Simulation summary

When gaseous TaEtCl3⁺ (singlet, rearranged, cation of: trichloro(ethyl)tantalum) is calculated with ωB97X-D3(BJ), the ZPE correction is 1.866 eV. When gaseous RuHCl (name: chlorohydridoruthenium) is calculated with ωB97X-D3(BJ) (remark: a ground state's spin is unsure), the ZPE correction is 0.155 eV. When gaseous Si(SiH3)2⁺ (doublet, cation of: bis(silyl)silicon) is calculated with ωB97X-D3(BJ), the ZPE correction is 1.345 eV. When gaseous Zr(OiPr) (name: isopropoxozirconium) is calculated with ωB97X-D3(BJ), the ZPE correction is 2.680 eV.